DFT results

With r2SCAN, we obtain for LiInAuSn (#216) a unit-cell parameter a of 6.890 Å, a calculated density of 8.885 g cm⁻³ and an avg. NN distance rNN of 2.983 Å.

With r2SCAN, we obtain for HfTiGe₂Si₂ (#5) (+1.6% uniaxial strain along [001]) a unit-cell parameter a of 5.027 Å, a cell length b of 8.600 Å, a length of lattice vector c of 5.155 Å, a calculated density of 7.377 g cm⁻³, an avg. NN distance rNN of 2.640 Å and a d_min(Ti–first shell) of 2.651 Å.

With PBE+U, we obtain for NiZrTa₂O₈ (#3) a unit-cell parameter a of 4.813 Å, a cell length b of 5.765 Å, a length of lattice vector c of 5.138 Å and a β angle of the conventional unit cell of 91.20 °.

With PBE+U, we obtain for GdCo₆Ni₃As₅ (#194) a unit-cell parameter a of 6.910 Å and a length of lattice vector c of 10.33 Å.